At the HSE06 (partly with r2SCAN force constants) + T-matrix and Boltzmann transport level, Zr at the Zn position (Zr_Zn) in ZnInGaO₄ in R3m (ordered structure, charge state +2, phonon-carrier scattering neglected, defect concentration 1×10²⁰ cm⁻³, directionally averaged) (remark: the same calculation in r2SCAN missed its lab check on dopants that give free carriers; the real, disordered material conducts heat much less well) shows a phonon thermal conductivity at 300 K with the defect's mass mismatch but unchanged force constants of 24.6 W m-1 K-1.

According to HSE06-D3(BJ)//r2SCAN+rVV10, the etch step *Ga + *OH + HF(g) → *Ga-F + H2O(g) (HF turning OH into H2O) on hydroxylated β-Ga2O3(010), with 5.8 terminal OH and 5.8 bridging OH per nm² (simulation cell of 1.37 nm²) (remark: not checked against measurements) has an E_ads of the reactant (negative if bound) of -0.78 eV, a net energy change from isolated reactants to isolated products of 0.01 eV, a reaction energy ΔE at the most favourable site found (isolated reactants to isolated products) of -0.38 eV and a ΔE (separated reactants → adsorbed products) of -1.03 eV.

At the PBEsol level, the Σ = 5 (210) symmetric tilt boundary about [001] in fcc iridium decorated with substitutional thorium (GB coverage of one Th atom per 0.17 nm², uniaxial strain along the GB normal at 0 K with no lateral strain, 30-site bicrystal supercell, shortest dimension 3.9 Å, 13 Å between GBs, zero strain at the solute-free bicrystal length, positive in tension) shows a normal stress under 16.5% tensile strain of 25.2 GPa, a normal stress under 17.25% tensile strain of 22.4 GPa and a normal stress under 18% tensile strain of 19.3 GPa.

At the scalar-relativistic PBE0 level, an isolated pair of neutral O and K atoms (lowest electronic state found, relative to the separate atoms) (remark: not checked against measurements) shows an interatomic potential at 1.4 Å of 2.878 eV, an interatomic potential at 1.5 Å of 1.024 eV, an interatomic potential at 1.6 Å of -0.368 eV and an interatomic potential at 1.8 Å of -2.039 eV.